CaPtPdIn (110) in F-43m, 4.7 Å thin film; rev-vdW-DF2 (remark: doubtful); mean density of states in a window of roughly ±0.2 eV centred on EF 0.332 states/eV per atom
TaO2 (001) in P21/c, 7.6 Å thin film; DFT-HSE06; mean density of states in a window of roughly ±0.2 eV centred on EF 0.260 states/eV per atom